SrLa4Ag5 (space group P4/mmm) / HISS / calculated band gap 0.0 eV